Simulation summary

Q: What does SCAN+rVV10 give for MnFeB2 in I4_1md (remark: doubtful: it includes the strain energy of another functional's geometry)?
A: The energy of mixing from MnB and FeB in the I41/amd structure is -31.57 meV/atom.